HSE06 on r²SCAN geometries gives an O atom (bonded to 2 In and 1 Zn; 3.77 Å from the defect) at interstitial H (charge +1; as a hydroxyl; nearest metals Zn at 2.3 Å, In at 2.6 Å, In at 2.7 Å, In at 2.9 Å and In at 2.9 Å) in amorphous phase of In-Ga-Zn-O with 2:1:1 cation stoichiometry (remark: such values missed their lab check; a learned potential made the glass) a ¹⁷O C_Q of 2.97 MHz.
r²SCAN with semicore states gives an O atom (bonded to 2 In and 1 Zn at 1.95 to 2.06 Å) in InGaZnO<sub>4</sub> in a low-density amorphous state at 4.75 g/cm³ (pristine structure from quench run 3) (remark: such values missed their lab check; a learned potential made the glass) a ¹⁷O C_Q of 5.39 MHz.